DFT results

Compound  Symmetry  System  Functional  Result
In4PSb3  Cm  +0.8% biaxial strain in the (010) plane  DFT (PBEsol)  largest In–ligand distance in the first coordination shell 2.881 Å; εzz (z normal to the (010) plane) -0.552 %
InAl2N3  Cmc21  +1.5% uniaxial strain along [001]  DFT (r2SCAN)  largest In–ligand distance in the first coordination shell 2.160 Å; mean lateral strain ε_lat -0.314 %